{"compound": "Al4CN2O", "space_group": "I-42m", "system": "P = 12 GPa", "method": "DD-r²SCANH", "theoretical band gap [eV]": 3.77}
{"compound": "ordered Mg0.75Cd0.25O", "space_group": "C2/m", "method": "HLE17", "hole mass (harmonic mean over directions) [m_e]": 1.445}